Computed values

Compound; System; Method; Remark; Result
H interstitial near where pseudomorphic In0.5Ga0.5P meets the (001) face of GaAs; 0.4 Å into the GaAs from interface 1, bonded to 1 P at charge +1, bonded to 1 Ga at charge -1; DFT-HSE06; "one site in one model; a metastable level; this method missed its lab check; includes rebonding"; "ε_vert(+1→0) − E_VBM(GaAs) 1.55 eV; E_rel (q: +1 → 0, after the vertical transition) 0.36 eV; ε_vert(0→+1) − E_VBM(GaAs) 0.46 eV; E_rel (q: 0 → +1, after the vertical transition) 0.73 eV; mass-weighted atomic displacement on charge capture or emission, ΔQ (+1/0) 6.4 amu^½ Å"
As_Ga centre near the interface of HfO2-capped GaAs(110); 1.1 Å into the GaAs from interface 2, the lower (110) face of GaAs against HfO2, at a site bonded to 3 As + 1 O; DFT-HSE06; "one site in one model; a metastable level; includes a wider rearrangement of the stack; not converged with the cell's size; this method missed its lab check; includes rebonding"; "ε_vert(0→-1) − E_VBM(GaAs) 1.88 eV; E_rel (q: 0 → -1, after the vertical transition) 0.70 eV; ε_vert(-1→0) − E_VBM(GaAs) 0.61 eV; E_rel (q: -1 → 0, after the vertical transition) 0.57 eV; mass-weighted atomic displacement on charge capture or emission, ΔQ (0/-1) 17.4 amu^½ Å"